First-principles data

With r²SCAN, we obtain for SrRhCuH₆ (#149) an electron effective mass of 0.73 m₀.